Simulation summary

Formula & Symmetry & Functional & Calculated optical absorption onset relative to Eg [eV] & Direct-transition absorption onset at α = 10 × 10⁴ cm⁻¹ [eV] & Absorption coefficient at 589 nm from direct transitions [per μm] & Theoretical maximum power conversion efficiency of a 0.5 μm thick solar cell from direct absorption [%] \\
\hline
LiTlMoBr6 & P-3, #147 & r2SCAN+U+rVV10 shifted to the HSE06 gap & 0.05 & 0.96 & 7.5 & 28.4 \\
NpOCl3 & P42/mnm, #136 & r2SCAN+rVV10 shifted to the HSE06 gap & 0.03 & 3.64 & 0.00 & 7.6 \\
C20H20N2O8Zn & P-1, #2 & r2SCAN+rVV10 shifted to the HSE06 gap & 1.07 & 4.40 & 0.00 & 2.1 \\
Ba3NF3 & P21/m, #11 & r2SCAN shifted to the HSE06 gap & 0.36 & 3.08 & 0.00 & 8.0 \\
Cs2Li2NpSe4 & C2/m, #12 & r2SCAN+rVV10 shifted to the HSE06 gap & 0.13 & 2.79 & 0.00 & 15.3 \\
Ag2AlSbTe4 & I-4, #82 & r2SCAN+rVV10 shifted to the HSE06 gap & 0.27 & 1.57 & 18 & 24.8 \\
BiMnGaO5 & Pbam, #55 & r2SCAN+U shifted to the HSE06 gap & 0.49 & 3.56 & 0.00 & 8.0 \\
MnFeO(BO3) & Pnma & r2SCAN+U shifted to the HSE06 gap & 0.32 & 2.27 & 4.2 & 21.4 \\